crystal, symmetry, functional, n(Ba 5p) per atom summed over filled states, "barium 5p band centre (filled states only, valence band top at zero) [eV]", n(Ir 5d) per atom summed over filled states, "iridium 5d band centre (filled states only, valence band top at zero) [eV]", n(O 2p) per atom summed over filled states, "oxygen 2p band centre (filled states only, valence band top at zero) [eV]"
rhombohedral Ba3SrIrO6, "R-3c, rhombohedral", r²SCAN, 5.9, -12.26, 6.7, -3.40, 5.1, -3.12